First-principles data

* orthorhombic Al8SiO14 (Pmc21, No. 26): DFT (r2SCAN) mh* along b 6.8 m_0, a-axis hole effective mass 8.4 m_0